| crystal | symmetry | system | theory | remark | result |
|---|---|---|---|---|---|
| SnZrNbO6 | #156 | - | MACE-MPA-0 (machine-learned potential) | - | c44 95.31 GPa |
| In3Al2As4Bi | #160 | - | MACE-MPA-0 (machine-learned potential) | without LO-TO splitting | highest Γ-point phonon frequency 330 cm-1 |
| Pb2HfZrO6 | P4/mmm | at 4 GPa | PBE | - | computed lowest direct band-gap energy E_dir 2.435 eV |
| BaSrZr2O6 | P4/mmm | at 6 GPa | PBE | - | unit-cell parameter a 4.154 Å; c-axis lattice parameter 8.307 Å; crystal density 5.831 g/cm^3; mean distance to the closest neighbouring atom 2.239 Å; minimum distance from Zr to its nearest neighbors 2.049 Å; distance from zirconium to the furthest atom in its first coordination sphere 2.104 Å |
| scandium tantalate (ScTaO4) | #15 | - | PET-OMAD-S (machine-learned potential) | - | bulk modulus B0 162 GPa |
| Nb3Ta3C2N4 | #8 | - | PBEsol | - | DOS within ~0.4 eV of EF 0.335 states/eV per atom |
| BiNaK2F6 | #123 | under 6 GPa pressure | HSE06@PBE | - | computed lowest direct band-gap energy E_dir 4.278 eV |
| MgBa2Cl4I2 | #139 | under 0.5 GPa pressure | PBEsol | - | hole conductivity effective mass (directional harmonic mean) 1.226 m_e |
| CrNiSe2 | P-3m1 | at 2.5 GPa | PBEsol | - | DOS within ~0.2 eV of EF 0.613 states/eV per atom; average Fermi velocity 3.355 10⁵ m/s; electron spin polarization in an energy window around EF 53.26 %; highest spin moment of any atom 2.518 Bohr magnetons |
| GaInSc2O6 | #164 | - | PBE | - | volume per atom 12.5 A^3/atom |
| tantalum dioxide (TaO2) | - | two-dimensional crystal | PBE | - | DOS within ~0.2 eV of EF 0.881 states/eV per atom |
| SiGe3 | #156 | - | LDA | - | lowest optical-branch frequency at the BZ center (negative for an imaginary mode) 51.63 cm-1 |
| PtSn2Se6 | #164 | under 1.5 GPa pressure | rev-vdW-DF2 | - | volume per atom 23.9 A^3/atom |
| PtNiPd2Ge4 | #6 | biaxially strained by -0.8% in the (001) plane | PBEsol | - | distance from platinum to the furthest atom in its first coordination sphere 2.947 Å; strain perpendicular to the (001) plane 0.978 % |
| germanium telluride (GeTe) | - | two-dimensional crystal | PBEsol | - | EA 3.45 eV |
| V2HfH4 | #88 | biaxially strained by -1% in the (001) plane | r²SCAN | - | volume per atom 8.0 A^3/atom |